[optB88-vdW//rev-vdW-DF2] AlH3Cl adsorbed on Co(0001) (remark: the same calculation in rev-vdW-DF2 missed its lab check): formation energy (against Al(s), HCl(g) and H2(g)) = -3.35 eV
[transition-state theory on r²SCAN+rVV10] amorphous Al2O3, reaction Al-O + NH3 → Al-NH2 + H-O of one molecule with one Al-O bond, at one 1.77 Å bond picked as typical, with the attacked Al bonded to 4 O, and the leaving O to 3 Al at angles of 115° and 118° to the bond (remark: not checked against measurements; a learned potential made the glass; other bonds change too; the search is unsure in glasses with a metal; includes the molecule's move from another atom, where it may react more easily; rough, as the saddle's unstable mode wasn't resolved; the attacked bond doesn't fully break; a higher saddle may lie on the way; no tunnelling or back reaction): log10 of the rate constant in s⁻¹ (once the molecule is beside the bond, 400 °C) = 2.7, log10 of the rate constant in s⁻¹ (once the molecule is beside the bond, 900 °C) = 7.0